* otherwise H-passivated (110) surface of Si, band of the Si-H stretch of SiH bonded to three Si (the higher in wavenumber of 2 such; one mode per cell) at the reacting site after the step H2O(g) → OH* + H* (at two bonded surface atoms (bare Si and bare Si)), in-plane cell area of 1.3 nm²: PBEsol (remark: not checked against measurements; the product may have lower forms; rough, from few k-points) infrared intensity per cell, sum of the two in-plane polarizations 72 km/mol
* nitrided 4H-SiC(11-20)/SiO<sub>2</sub> stack, Si atom (bonded to 4 O at 1.60 to 1.64 Å; 6.1 Å from the defect's centre; 3.5 Å into the amorphous SiO2 from the other interface) at interstitial H (charge +1; 3.1 Å into the amorphous SiO2 from the interface) in a stack: PBEsol ΔSCF on HSE06 geometries (remark: atoms' shifts narrowly missed their lab check; one small model of the interface; the frozen core made Si's shifts 12% too large in test molecules; includes this model's interface dipole) Si 2p core-level shift relative to the mean binding energy inside defect-free 4H-SiC 3.17 eV, Si 2p initial-state shift with respect to the average binding energy in the interior of the 4H-SiC without the defect 1.65 eV, final-state shift ΔE<sub>final</sub>(Si 2p) vs. the mean line inside defect-free 4H-SiC 1.52 eV
* initially clean VN(100) with 6.0 nm⁻² of N replaced, each by 3 Cl, surface area of 0.67 nm² per cell: r2SCAN+rVV10 (remark: a rebuilt layer, which a real surface needn't reach; its electronic state is in doubt) vacuum level relative to the Fermi level 5.77 eV, work function change relative to the unmodified surface 2.13 eV
* RhAl (rhodium aluminide) (space group Pm-3m), randomly distributed F_Rh substitutional defects, 6.1 defects per 100 lattice sites, i.e. 12% of the Rh sublattice: PBEsol (remark: many defects may have changed form on relaxing) ρ 7.52 g/cm3, ΔV/V<sub>0</sub> vs. the defect-free crystal with equal site count (uncertainty ≥ 0.5 percentage points) 0.7 %
* bare hexagonal La2O3(0001), ordered monolayer of the carboxylic acid C19H38O2 (R-COOH → RCOO* + H*, R = octadecyl, H* on a surface anion), 3.74 molecules per nm², 2 per cell: r2SCAN+rVV10 on rev-vdW-DF2 geometries (remark: this kind of calculation missed its lab check; such changes were mostly too negative; includes a rearrangement of the surface) vacuum level shift ΔE<sub>vac</sub> on coating, excluding band bending -0.94 eV
* amorphous Ga-Zn mixed oxide with a molar Ga-to-Zn ratio of 1:5, O atom (of a hydroxyl; neighbours Ga at 1.91 Å (which has 4 O), Zn at 2.08 Å (4 O), Zn at 2.18 Å (5 O); H at 0.971 Å; 0.97 Å from the defect) at interstitial H (charge -1; as a hydroxyl; nearest metals Ga at 2.4 Å, Zn at 2.6 Å, Zn at 2.7 Å, Zn at 2.8 Å and Zn at 2.8 Å): LAK ΔSCF on r2SCAN geometries (remark: a learned potential made the glass; metals trap two of the electrons, and in HSE06 such forms are almost never as stable as charge +1; includes a lasting rearrangement of the glass; without the cell's charged background, about 0.2 eV higher per unit of positive charge) XPS chemical shift ΔE<sub>b</sub> of the O 1s level relative to its mean in the defect-free film 1.95 eV
* isolated Co adatom on graphene under 1.5% biaxial tensile strain: rev-vdW-DF2 (remark: the same calculation in r2SCAN+rVV10 missed its lab check on barriers; functionals disagree on its spin) minimum activation energy for surface diffusion by hopping 0.453 eV
* amorphous In-Ga mixed oxide with a molar In-to-Ga ratio of 1:2, Ga atom (bonded to 4 O at 1.83 to 1.91 Å), quenched structure 8, no defects: r²SCAN (remark: such values missed their lab check; a learned potential made the glass) ⁷¹Ga quadrupolar coupling constant C_Q 15.8 MHz, EFG asymmetry parameter η 0.41
* polar orthorhombic hafnium oxide (space group Pca2<sub>1</sub>), hafnium-site indium, overall spin moment 2 μB when the defect charge is +1, 1 μB when it is 0: HISS (remark: the same atoms are lower as another defect; such barriers missed their lab check, and real ones can be far lower) classical hole capture barrier at charge 0 from the configuration coordinate diagram 0.03 eV, ΔE<sub>b</sub> for h⁺ capture (Marcus), initial charge state 0 0.03 eV
* 4H-silicon carbide, complex formed by a native carbon interstitial and carbon-site chlorine, C(h) site, total magnetization 1 μ_B (q = 0) and 0 μ_B (q = -1): HISS + one-dimensional multiphonon theory with HSE06 coupling (remark: it has rearranged away from the named sites; such values missed their lab check badly, and real capture can be far faster) direct multiphonon electron capture cross-section at 300 K, charge state 0 1.8e-14 cm²
* amorphous SiO<sub>2</sub> with 4.1 OH/nm², band of the O-H stretch of hydrogen-bonded OH bonded to Si (the higher in wavenumber of 2 such; one mode per cell) at the reacting site before the step O-H* + O-Hf(OH)3* → (O)2Hf(OH)2* + H2O (earlier: HfCl4 binds at O-H and loses Cl as HCl, then H2O replaces the grafted group's Cl with OH, releasing HCl (three times)), in-plane cell area of 1.5 nm²: rev-vdW-DF2 (remark: one small patch, and a learned potential made the glass) mean bond distance of the stretching bonds 0.988 Å
* gas-phase formation of WH<sub>3</sub>F<sub>3</sub> and AlH<sub>2</sub>F from WH<sub>2</sub>F<sub>4</sub> and AlH<sub>3</sub> via ligand exchange: ωB97M-V//ωB97X-D3(BJ) (remark: not checked against measurements) enthalpy change of the reaction at 298 K -106.5 kJ mol⁻¹, ΔG<sub>r</sub> at 1 bar and 100 °C -116.9 kJ mol⁻¹, ΔG<sub>r</sub> at 1 bar and 200 °C -119.7 kJ mol⁻¹, ΔG<sub>r</sub> at 1 bar and 300 °C -122.4 kJ mol⁻¹, ΔG<sub>r</sub> at 1 bar and 400 °C -125.2 kJ mol⁻¹
* amorphous oxide with a metal composition of In:Ga:Zn = 1:3:6, O atom (neighbours Zn at 1.94 Å (which has 4 O), Zn at 1.96 Å (4 O), Zn at 1.97 Å (4 O), In at 2.36 Å (6 O)), quenched structure 8, no defects: HSE06 ΔSCF on r2SCAN geometries (remark: not checked against measurements; a learned potential made the glass) XPS chemical shift ΔE<sub>b</sub> of the O 1s level relative to its mean in the defect-free film -0.44 eV
* adsorbate-free CoSi<sub>2</sub>(111) cut to expose an intact Si-Co-Si sandwich layer, Si atom (bonded to 4 I, and to Si of the surface) of intact adsorbed SiI4, adsorption density 0.91 nm⁻²: r2SCAN ΔSCF on r2SCAN+rVV10 geometries (remark: its lab check passed, but had no case like this; at best metastable, as a reacted form is lower) E<sub>B</sub>(Si 2p3/2) (E<sub>F</sub> = 0, calibrated to one experimental line) 100.87 eV, Si 2p3/2 BE shift from the substrate signal 1.48 eV, initial-state contribution to the Si 2p3/2 core-level shift relative to the substrate peak 1.71 eV, final-state term of ΔE<sub>B</sub>(Si 2p3/2) relative to the substrate peak -0.23 eV
* amorphous Ga-Zn mixed oxide with a molar Ga-to-Zn ratio of 1:1, Zn atom (bonded to 4 O at 1.90 to 1.99 Å), quenched structure 6, no defects: r²SCAN (remark: such values missed their lab check; a learned potential made the glass) ⁶⁷Zn NQCC (C_Q) -9.7 MHz, EFG asymmetry parameter η 0.67
* gaseous Sb(iPr)Cl2, name: dichloro(isopropyl)antimony: binary-encounter-Bethe (BEB) theory on G0W0 levels//ωB97X-D3(BJ) (remark: not checked against measurements) total EI cross section (10 eV) 0.108 Å², total EI cross section (12 eV) 0.695 Å², total EI cross section (15 eV) 3.28 Å², total EI cross section (20 eV) 8.21 Å², total EI cross section (30 eV) 14.8 Å², total EI cross section (50 eV) 19.7 Å²
* thermal ALD of Rh on the Rh(100) surface from alternating pulses of [RhCl(PF3)2]2 and HCOOH, doses: 10 Pa for 2 s then 100 Pa for 10 s, with 5 s purges: a mean-field microkinetic model on rev-vdW-DF2 (worse than guessing on published processes) (remark: this model missed its lab check; unlimited, CVD-like growth from an endless supply of gas, with solid Rh2P favoured) net Rh deposition per ALD cycle at 400 °C 0.97 atoms/nm²
* baddeleyite (zirconia), zirconium-site technetium, defect charge +2, electron spin 1/2, point symmetry ~C1: HSE06 total spin population on the O atoms 0.18 electrons, total spin population on the Tc atoms 0.81 electrons, total spin population on the Zr atoms 0.02 electrons
* O diffusion along the coincidence interface of Mo(110) with TiN(001), 12:10 lattice match, 26.2° rotation, strains of -1.9% and -4.1% in TiN: r²SCAN (remark: this method missed its lab check; an idealized interface) interstitial O migration energy along [-111] 1.27 eV, interstitial O migration energy along [1-12] 1.27 eV
* amorphous In-Ga-Zn oxide (In:Ga:Zn = 2:1:3), Zn atom (neighbours O at 1.88, 1.89 and 1.91 Å; nearest metal Ga at 3.20 Å; 2.55 Å from the defect) at an O vacancy (charge +2; the missing O was bonded to 1 Ga and 3 Zn; nearest metals Zn at 2.3 Å, Zn at 2.4 Å, Zn at 2.6 Å, Ga at 3.0 Å and Zn at 3.4 Å): HSE06 on r2SCAN geometries (remark: such values missed their lab check; a learned potential made the glass) ⁶⁷Zn NQCC (C_Q) 51.6 MHz, EFG asymmetry parameter η 0.34
* wurtzite AlN with Ga on 4.17% of the cation sites and Y on 4.17% of the cation sites, stress-free, one quasi-random Al44Ga2Y2N48 cell, lowest unconstrained path found for polarization reversal in 48 formula units: r²SCAN (remark: not checked against measurements) polarization reversal barrier 82.7 meV per formula unit
* a-HfO<sub>2</sub> on a-SiO<sub>2</sub>, Hf atom (bonded to 6 O at 1.97 to 2.73 Å; 2.1 Å from the defect's centre; 4.8 Å into the amorphous HfO2 from the other interface) at an O vacancy (charge +1; spin moment 1 μB; 5.5 Å into the amorphous HfO2 from the interface) in a stack: HSE06 (remark: one small model of the interface) ground-state IAO charge of Hf 1.38 e
* F on O's site in amorphous In-Ga-Zn oxide (In:Ga:Zn = 10:1:1), mean over sites: HSE06 (relaxed in HSE06) (remark: a learned potential made the glass; not checked against measurements; the sites that gave a value needn't be typical; some of the neutral vacancies are shallow in r2SCAN, and may ionise in a larger cell) Fermi level, counted upwards from the conduction band minimum, at which the ion takes two electrons and parts into a neutral O vacancy and a distant ion (charge +1) 0.83 eV
* wet acid-etch step in which aqueous H<sub>3</sub>O⁺ hydrolyses the Si-O bond of Si(CH<sub>2</sub>Cl)(CH<sub>3</sub>)<sub>2</sub>-OSiH<sub>3</sub> (silylated oxide or low-k film cluster model), with 3 extra water molecules treated explicitly, 1 mol L⁻¹ etchant, direct pathway involving no adduct: ωB97M-V/C-PCM//B3LYP-D4 (remark: this method missed its lab check; probably too high, as the hydronium must stay beside the bond) Gibbs free energy barrier at 25 °C (largest rise from the reactants or any preceding minimum) 102.8 kJ mol⁻¹, log₁₀(k<sub>TST</sub>/s⁻¹) per bond (25 °C, [etchant] = 1 M) -5.2
* the reaction Ti(C6H6)2* → Ti(C6H6)* + C6H6* on Si-terminated C54-TiSi2(111) precovered with 5.5 I per nm², 1.82 nm² cell: r2SCAN+rVV10//rev-vdW-DF2 (remark: the same calculation in rev-vdW-DF2 missed its lab check on clean surfaces' barriers; DFT didn't follow the whole path) intrinsic activation energy of the surface step, from the adsorbed reactant 0.29 eV, transition-state energy relative to the gas-phase reactant -1.22 eV
* polar Pca2₁ phase of ZrO<sub>2</sub> with 3.12 cat.% La and Cl on 1.56% of anion sites, zero pressure, single Zr<sub>31</sub>LaO<sub>63</sub>Cl SQS realization, lowest switching path found with all atoms free to move independently, 32 f.u.: r²SCAN (remark: not checked against measurements; the saddle is unconfirmed) polarization reversal barrier 42.9 meV per formula unit
* intermediate in the gas-phase ligand metathesis NbI<sub>5</sub> + Al(CH<sub>3</sub>)<sub>2</sub>Cl → NbClI<sub>4</sub> + Al(CH<sub>3</sub>)<sub>2</sub>I, singlet, with both the reactant and the product bonds: ωB97X-D3(BJ) relative entropy at 298 K and 1 bar (vs. separated reactants) -189.5 J/(mol K), total Hirshfeld charge of the reactant 1 fragment 0.13 e
* C substituting for Si at the coincidence interface of B20 CoSi(001) with Ta-terminated WC-type TaN(0001), one solute atom per 1.54 nm², matched at 8:21 surface cells, rotated by 0°, TaN strained by -0.5% and -1.5%: r²SCAN (remark: not checked against measurements; an idealized interface, with no sites tried inside the TaN; r2SCAN probably overstates its magnetism; may not be fully relaxed; the host has moments that may be an artifact; the interface was relaxed in a higher electronic state; the solute relaxes over 1 Å off that site) E<sub>seg</sub> at the most stable segregation site, relative to a substitutional site in bulk CoSi (negative if bound) -2.74 eV
* wurtzite-type Al<sub>0.67</sub>Sc<sub>0.33</sub>N(0001) capacitor with Ti-terminated TiN(111) electrodes at zero bias, 8 cation planes thick, ordered alloy with zigzag chains of the rarer cation, rock-salt TiN strained to fit the film, abrupt single-domain model, with 1/3 H added for each outermost cation at its top interface, polarized toward the top interface, planes counted from the interface that the polarization points away from: r2SCAN+rVV10 (remark: not checked against measurements; the electrode is strained by up to 5.6%) average cation charge from Bader analysis in cation layer 1 2.15 e, average cation charge from Bader analysis in cation layer 2 2.23 e, average cation charge from Bader analysis in cation layer 3 2.23 e, average cation charge from Bader analysis in cation layer 4 2.23 e, average cation charge from Bader analysis in cation layer 5 2.23 e, average cation charge from Bader analysis in cation layer 6 2.23 e
* aqueous conversion of [Ge(C7H5O3)(OH)3(H2O)] (trigonal bipyramidal, singlet, ligand bound by 1 carboxyl O, protonated at phenolic O) to [Ge(C7H5O3)(OH)3] (tetrahedral, singlet, ligand bound by 1 carboxyl O, protonated at phenolic O), balanced by liquid water; ligand, in any protonation state: salicylate: ωB97M-V/SMD//B3LYP-D4 with no outer waters (remark: not checked against measurements) standard Gibbs energy change at 25 °C -17.4 kJ mol⁻¹
* surface reaction H<sub>2</sub>(ads) → 2 H(ads) on Mo(110) with 2.3 preadsorbed EtCp ligands per nm², in-plane cell area 1.75 nm²: rev-vdW-DF2 (remark: the saddle has no imaginary mode on a rigid slab; the saddle is mainly another motion than the bond's breaking) H–H separation in the transition state of the bond undergoing scission 0.89 Å, net charge on the adsorbate at the saddle point (Bader partitioning) -0.18 e, ZPE correction to the forward barrier -0.01 eV
* clean Ge(100)-p(2×2) surface with asymmetric dimers, C atom (in C4H12NSi; bonded to 3 H and C; one of 2 alike) of the adsorbed product of the step SiH2(NEt2)2 → SiH2(NEt2)* + NEt2*, adsorption density 0.78 nm⁻²: HSE06 ΔSCF on r2SCAN+rVV10 geometries (remark: not checked against measurements; the product may have lower forms) core-level C 1s binding-energy shift relative to C bonded to 3 H and C in gaseous SiH2(NEt2)2 -1.09 eV